Computed values

Formula & Space group & Case & Theory & Remark & Total energy minus that of the P3m1 configuration in which 40% of pairs are unlike [meV/atom] \\
\hline
Cd$_{4}$S$_{2}$SeTe & P3m1, trigonal & 10% unlike-species pairs, P3m1 ordering & PBE+D3(BJ) & doubtful: it includes the strain energy of another functional's geometry & -3.376 \\
Ga$_{2}$InAlP$_{4}$ & P3m1, trigonal & 20% unlike-species pairs, P3m1 ordering & PBEsol & - & -1.563 \\
MgCd$_{2}$ZnS$_{4}$ & P3m1, trigonal & 30% unlike-species pairs, P3m1 ordering & MACE-MPA-0 (machine-learned potential) & - & 0.711 \\
TaNbMo2C2 & P3m1 & P3m1 order with 30% unlike pairs & PBE & doubtful: it includes the strain energy of another functional's geometry & 3.975 \\
InY2AlN4 & P3m1 & P3m1 order with 20% unlike pairs & MACE-MPA-0 (machine-learned potential) & - & 17.00 \\
SnSSe & P3m1, trigonal & 20% unlike-species pairs, P3m1 ordering & r2SCAN+D3(BJ) & - & -0.108 \\